| Crystal | Symmetry | Method | Formation energy from the elements [eV/atom] |
|---|---|---|---|
| hexagonal AlNiTa | No. 187 | r2SCAN | -0.31 |
| tetragonal TiCu4S4 | No. 121 | r²SCAN+SOC | -0.75 |
| orthorhombic RbK3I4 | No. 65 | PBEsol | -1.63 |
| tetragonal CaLi4N2 | No. 141 | r2SCAN | -0.63 |